With LDA, we obtain for Mn substituting for Sn in alpha-SnO [P4/nmm] (1 in 16) (remark: doubtful: it includes the strain energy of another functional's geometry) a substitution energy of 1.2 eV.

Calculations on Tl(K) in Rb2KRhF6 [Fm-3m, cubic] (on 1 of 4 sublattice sites) with r2SCAN yield a substitution energy of 2.7 eV.

Calculations on As(O) (3-fold site) in HfNb3O6 [R-3, rhombohedral] (on 1 of 24 sublattice sites) with SevenNet-0+D3(BJ) (machine-learned potential) yield a substitution energy of 5.8 eV.

With HSE06, we obtain for Ca substituting for Mg (next to 8 Pt and 4 Zn) in Mg3Pt4Zn [C2/m] (1 in 12) a substitution energy of 0.9 eV.

Calculations on N(C) in Hf4AuC2S [P-6m2, hexagonal] (on 1 of 8 sublattice sites) with OFR2 (remark: doubtful: it includes the strain energy of another functional's geometry) yield a substitution energy of -1.5 eV.

Calculations on Y(Sc) in Lu2ScAlO6 [C2/m, monoclinic] (on 1 of 4 sublattice sites) with PBEsol yield a substitution energy of 1.0 eV.

With PBEsol, we obtain for Al(Ta) in D022 TaPd3 (on 1 of 9 sublattice sites) a substitution energy of -0.4 eV.

Calculations on Ir substituting for As (3-fold site) in As2Se3 [C2/m] (1 in 12) with TPSS (remark: doubtful: it includes the strain energy of another functional's geometry) yield a substitution energy of 0.8 eV.

Calculations on Sn(Mg) (11-fold site) in Mg4Ag2Cu [R-3m, rhombohedral] (on 1 of 16 sublattice sites) with MS1 (remark: doubtful: it includes the strain energy of another functional's geometry) yield a substitution energy of -0.2 eV.

With r2SCAN, we obtain for Ge(Ga) (12-fold site) in YCu4Ga6 [P-6m2, hexagonal] (on 1 of 18 sublattice sites) a substitution energy of 0.6 eV.

With PBEsol, we obtain for Pb(Ge) in Li2BaCd2Ge2 [R-3m, rhombohedral] (on 1 of 8 sublattice sites) a substitution energy of 0.3 eV.

Calculations on Ta(Hf) in HfZrO4 [I41md, tetragonal] (on 1 of 4 sublattice sites) with PBEsol yield a substitution energy of 3.4 eV.

Calculations on Pt substituting for Au in CaY2Au2CuIn3 [Cm] (1 in 6) with r²SCAN+SOC (remark: doubtful: it includes the strain energy of another functional's geometry) yield a substitution energy of -0.6 eV.

Calculations on Ni(Co) in Pb2CoTeO6 [C2/m, monoclinic] (on 1 of 4 sublattice sites) with r2SCAN yield a substitution energy of 0.1 eV.

Calculations on Ga(Zn) in LaPd4ZnAl2 [R-3m, rhombohedral] (on 1 of 4 sublattice sites) with OFR2 (remark: doubtful: it includes the strain energy of another functional's geometry) yield a substitution energy of -0.1 eV.

Calculations on As(Sb) (site 3 of 3) in La2Ir3AgSb4 [C222, orthorhombic] (on 1 of 12 sublattice sites) with PET-MAD-S 1.6 (machine-learned potential) yield a substitution energy of -0.2 eV.

Calculations on Ta(Ba) in K2NiF4-type Ba2ZrO4 (on 1 of 10 sublattice sites) with SOGGA (remark: doubtful: it includes the strain energy of another functional's geometry) yield a substitution energy of 5.7 eV.

With PBEsol, we obtain for Ti(Cr) (site 2 of 2) in Cu2Cr3TaS8 [P2/m, monoclinic] (on 1 of 6 sublattice sites) (remark: not the ground state) a substitution energy of -2.3 eV.

With r2SCAN, we obtain for Zn substituting for Mg in Ba2MgAu [R3m] (1 in 7) a substitution energy of -0.3 eV.

Calculations on Mo(Nb) in CrTi2NbN4 [P2/m, monoclinic] (on 1 of 4 sublattice sites) with HSE06 (remark: doubtful: it includes the strain energy of another functional's geometry) yield a substitution energy of 1.2 eV.

With HSE06, we obtain for Te substituting for As in Ga7AlP6As2 [Cmm2] (1 in 4) (remark: doubtful: it includes the strain energy of another functional's geometry) a substitution energy of 1.6 eV.

With MACE-MPA-0 (machine-learned potential), we obtain for N substituting for O in CaCu6O8 [Fm-3m] (1 in 32) a substitution energy of 3.5 eV.

With rVV10, we obtain for Pb(Hg) in cinnabar (HgS) [P3221, trigonal] (on 1 of 12 sublattice sites) a substitution energy of -0.5 eV.

With HSE06, we obtain for La(Y) in YSc2Pd4In [R-3m, rhombohedral] (on 1 of 4 sublattice sites) a substitution energy of 0.7 eV.